Crystal  Symmetry  Case  Method  Remark  Substitutional energy [eV]
potassium copper hydride (KCuH₂)  I-42d  Mg-on-Cu substitution (Mg_{Cu}), 1 in 8  SevenNet-l3i5 (machine-learned potential)  -  0.14
SnGe5SeTe5  P1  Sb substituting for Sn, 1 in 4  optB88-vdW  doubtful: it includes the strain energy of another functional's geometry  1.17
V2Ru3Fe3  R3m  Os substituting for Fe (next to 1 Fe, 7 Ru and 6 V), 1 in 12  DFT-PBEsol  -  1.06
rock-salt InN  -  Cd-on-In substitution (Cd_{In}), 1 in 16  PET-OMat-S (machine-learned potential)  -  1.11
barium lanthanum aluminum oxide (BaLaAl₂O₆)  Fm-3m  Sc-on-La substitution (Sc_{La}), 1 in 4  DFT-PBEsol  -  1.86
hafnium tantalum nitride (HfTa₂N)  P4/nmm  Sn-on-Hf substitution (Sn_{Hf}), 1 in 8  r²SCAN+SOC  doubtful: it includes the strain energy of another functional's geometry  5.30
magnesium cadmium zinc telluride (Mg₂CdZnTe₄)  Amm2  In-on-Cd substitution (In_{Cd}), 1 in 4  DFT-PBEsol  -  0.96
Ca₄Cu intermetallic  Cc  Li-on-Cu substitution (Li_{Cu}), 1 in 6  DFT-PBEsol  -  0.10
palladium phosphide (Pd₂P)  P31m  Cu-on-Pd substitution (Cu_{Pd}) (11-fold site), 1 in 18  DFT-r2SCAN  doubtful: this method may have relaxed the cell to another structure than the given one  0.74
wurtzite GaAs  -  Ag-on-Ga substitution (Ag_{Ga}), 1 in 18  DFT-r2SCAN  doubtful  2.25
C40 CrSi₂  -  Sn-on-Cr substitution (Sn_{Cr}), 1 in 9  DFT-PBEsol  -  7.12
SrCa₂Pt₉ intermetallic  C2/m  Hf-on-Ca substitution (Hf_{Ca}), 1 in 6  DFT-PBEsol  -  0.53
lithium lanthanum iron oxide (LiLa₂FeO₆)  R-3  Ti-on-La substitution (Ti_{La}), 1 in 8  DFT-HSE06  not the ground state  1.68
Hf1 P2 S6  Fdd2  Si-on-P substitution (Si_{P}), 1 in 8  optB88-vdW  doubtful: it includes the strain energy of another functional's geometry  0.06
scandium titanium nitride (Sc₅Ti₃N₈)  R-3m  Ta-on-Sc substitution (Ta_{Sc}) (site 3 of 3), 1 in 10  DFT-PBEsol  -  1.52
indium gallium aluminum oxide (InGaAl₂O₆)  R3m  Pb-on-In substitution (Pb_{In}), 1 in 4  r²SCAN+rVV10  -  3.50
HfPdSi  Pnma  Nb substituting for Hf, 1 in 8  PET-OMat-S+D3(BJ) (machine-learned potential)  -  0.69
Y2CuTe  P21/m  Cd substituting for Cu, 1 in 8  DFT-r2SCAN  -  -0.19
scandium ruthenium gallium germanide (Sc₃RuGa₃Ge₂)  P31m  Lu-on-Sc substitution (Lu_{Sc}), 1 in 9  DFT-r2SCAN  -  0.03
ScTi2Fe3  P4/mmm  V substituting for Ti, 1 in 8  DFT-PBEsol  -  0.17
NaZr2AsTe2  R-3m  Hf substituting for Zr, 1 in 8  r²SCAN+SOC  -  0.43
Mg2AgAlTe4  I-42m  Zn substituting for Al, 1 in 5  r²SCAN+rVV10  -  1.27
PtAg₃ intermetallic  Pm-3m  Cu-on-Pt substitution (Cu_{Pt}), 1 in 8  DFT-PBEsol  -  0.10
C1 Sb2 Ti6  P-62m  Cl-on-C substitution (Cl_{C}), 1 in 6  DFT (LDA)  doubtful: it includes the strain energy of another functional's geometry  0.17